Calculated properties

Calculations on rhombohedral AlVO3 (R-3) with r2SCAN+U (remark: the magnetic order is undecided) yield a maximum atomic magnetic moment μ_max of 1.49 μB and a magnetization of 0.00 T.
Calculations on monoclinic Sc3AsTe2 (C2/c) with r2SCAN yield a rigidity modulus of 43 GPa and an E of 107 GPa.